First-principles data

## W3MoRe2C6 (P-6)
r2SCAN, with independent particles results
extinction coefficient k of the film at 365 nm: 2.58
365 nm refractive index (RI) of the film: 3.97

## Y3AlSi5(110) surface (I41md)
DFT-PBEsol results
work function: 3.96 eV

## Bi2SeS2 (R-3m)
DFT-r2SCAN results
elastic shear modulus: 14 GPa
modulus of elasticity in tension: 36 GPa

## CsGaSi7Te12 (P1), temperature: 300
Boltzmann equation in r2SCAN results
mean ratio of phonon line width to phonon frequency at 300 K (DFT-BTE, r2SCAN): 9.81 %

## WMo3Se2S6(0001) surface (P3m1)
r2SCAN+rVV10 results
surface energy σ: 0.19 J m⁻²

## TlBa2Cd2V3O12 (I41/acd), temperature: 300
DFT-r2SCAN results
κ_lat along the highest-conductivity axis (T = 300 K, r²SCAN): 1.35 W/m-K
r2SCAN-BTE orientationally averaged lattice thermal conductivity at 300 K in the isotopically pure limit: 1.33 W/m-K
four-phonon scattering fraction for heat-carrying modes at 300 K from the Boltzmann transport equation with r2SCAN: 9.7 %
Λ at κ_cum/κ_L = 0.5 (r2SCAN phonon BTE, 300 K): 11.5 nm
lattice contribution to the thermal conductivity along a at 300 K (Boltzmann transport, r2SCAN functional): 1.35 W/m-K
lattice contribution to the thermal conductivity along b at 300 K (Boltzmann transport, r2SCAN meta-GGA): 1.35 W/m-K

## BaZnI4 (P21/c), (101) surface
DFT-r2SCAN results
surface energy σ: 0.06 J m⁻²

## NdCr19O48 (P1)
r2SCAN+U results
E_form: -1.89 eV/atom

## K3Co4As4 (I-43m)
DFT-r2SCAN results
maximum atomic magnetic moment μ_max: 1.67 μB
μ_0M_s: 0.00 T
abs(P(E_F)): 0.00 %
energy advantage of parallel spin alignment over the best alternative arrangement: -106 meV per magnetic atom

## MgPtO3(0001) surface (R3c)
DFT-r2SCAN results
remark: may be polar
surface energy σ: 2.07 J m⁻²

## MgZrRhTl (F-43m)
DFT-r2SCAN results
elastic shear modulus: 35 GPa
modulus of elasticity in tension: 96 GPa

## CaGaC3 (P6/mmm)
DFT-r2SCAN results
E_form: -0.29 eV/atom

## PrB4 (P4/mbm)
r2SCAN with the coupling to phonons results
r2SCAN Sommerfeld coefficient: 1.29 mJ/(mol K²)

## Ba3SrSi8 (P-3m1), spin-orbit: if heavy
DFT-r2SCAN results
r2SCAN logarithmically averaged phonon energy ħω_log, with the spin-orbit coupling correction if any: 21.8 meV
r2SCAN λ⟨ω²⟩ with spin-orbit correction where applied: 218 meV²

## high-pressure (VO)2P2O7
r2SCAN+U results
thermal-conductivity-weighted median phonon mean free path Λ_50 at 300 K (Boltzmann transport, r2SCAN with Hubbard U): 62.3 nm
4-phonon to total scattering rate ratio τ_4ph⁻¹/τ_tot⁻¹ for heat-carrying modes (phonon BTE, r2SCAN+U, 300 K): 8.8 %

## NaNbO3 (R-3), gap: HSE06, wavelength: 589, thickness: 500
r2SCAN with independent particles and HSE06's gap results
polarization-dependent absorption edge shift: 0.01 eV
absorption coefficient at 589 nm: 0.00 per μm
theoretical maximum solar cell efficiency for a film 500 nm thick: 0.0 %
electronic contribution to the relative permittivity at the independent-particle level: 3.82
V-number: 32.0

## Nb4ZnGa9 (Cmmm)
DFT-PBEsol results
D_calc: 7.57 g/cm³
E_compound − E_competing phases: 72 meV per atom
total density of states (TDOS) at E_F: 0.42 per eV per atom

## Sc2Hf3BP3(10-12) surface (P63/mcm)
DFT-PBEsol results
work function: 3.60 eV

## RhSbTe (P213), temperature: 300
Boltzmann equation in PET-MAD, on a structure that the potential relaxed and DFT didn't results
mean LTC at 300 K (phonon Boltzmann equation, machine-learned force field): 17.67 W/m-K
phonon thermal conductivity in the direction of highest conductivity at 300 K from Boltzmann transport calculations with an ML potential: 17.67 W/m-K
MLIP-BTE phonon thermal conductivity at 300 K, minimised over all directions: 17.67 W/m-K
max/min LTC anisotropy at 300 K (MLIP-BTE): 1.00
orientation-averaged phonon thermal conductivity at 300 K excluding phonon-isotope scattering (BTE with MLIP force constants): 18.55 W/m-K
average phonon broadening relative to mode frequency at 300 K from the BTE with a machine-learning force field: 0.25 %

## LaCuZnP2 (P2/m)
DFT-r2SCAN results
cell volume per atom: 19.3 A^3/atom

## NiRu3Al4 (P4/mmm)
DFT (LDA) results
magnetization M: 0.00 μB/atom

## Ir2Pt3P10(010) surface (Pc)
DFT-r2SCAN results
surface energy σ: 1.70 J m⁻²

## Ga2BiSb2 (R3m)
r2SCAN, with independent particles results
extinction coefficient k of the film at 365 nm: 2.44
365 nm refractive index (RI) of the film: 3.22

## TiV2O6 (Pnnm)
r2SCAN+U results
lowest zone-centre optical mode frequency: 26 1/cm